Crystal	Symmetry	Case	Method	Theoretical energy gap between occupied and unoccupied states [eV]	Total magnetization of the cell [Bohr magnetons]	Maximum atom-resolved spin moment [Bohr magnetons]
K3V5O14	P31m	N substituting for O (site 1 of 4), 1 in 28	HSE06	1.662	1	0.627